DFT results

non-crystalline InGaZnO4, Zn atom (bonded to 4 O; 3.66 Å from the defect) (the higher in coupling of 2 such) at interstitial H (charge -1; as H on metal; nearest metals Ga at 1.6 Å, Ga at 2.1 Å, Zn at 3.3 Å, In at 3.3 Å and Ga at 3.3 Å)
functional: r²SCAN
remark: such values missed their lab check; a learned potential made the glass; usually not the lowest form at this charge
quadrupole coupling C_Q of ⁶⁷Zn: 25.8 MHz
field-gradient asymmetry η: 0.29